gallium nitride, iron on the gallium site next to hydrogen in an interstitial position (Fe_Ga–Hᵢ), charge 0, spin 2, about Cs symmetry, nucleus: Ga with 4 N at 1.93 to 1.96 Å, 2.75 Å from the atom with the most spin, mean of 2 alike
functional: PBEsol on HSE06 geometries
⁶⁹Ga quadrupolar coupling constant CQ: -7.66 MHz
Voronoi spin population of the atom: 0.005 electrons

monoclinic gallium(III) oxide, nitrogen on the oxygen site next to nitrogen on the oxygen site (N_O–N_O), charge +1, spin 1/2, on the O site with 3 Ga at a mean 1.87 Å and the O site with 3 Ga at a mean 1.87 Å, about C2h symmetry, nucleus: Ga with 4 O at 1.83 to 1.86 Å, 4.16 Å from the atom with the most spin, mean of 4 alike
functional: DD-PBE0 on HSE06 geometries
remark: this charge is never the stable one
⁶⁹Ga quadrupolar coupling constant CQ: 16.6 MHz
Voronoi spin population of the atom: 0.000 electrons

InGaZnO4 in P2/m, vacancy of Ga next to a vacancy of O, Ga and Zn ordered in rows, charge 0, spin 1/2, on the O site with 2 Ga and 2 Zn at a mean 1.99 Å, about C1 symmetry, nucleus: Ga with 5 O at 1.88 to 2.12 Å, 3.86 Å from the atom with the most spin
functional: HSE
⁶⁹Ga quadrupolar coupling constant CQ: 13.4 MHz
electric field gradient asymmetry parameter: 0.69
Voronoi spin population of the atom: 0.001 electrons
l = 0 projected spin population in the atom's PAW sphere: -0.001 electrons
Np↑ − Np↓ in the atom's PAW sphere: 0.001 electrons
integrated d spin density inside the atomic PAW sphere: 0.001 electrons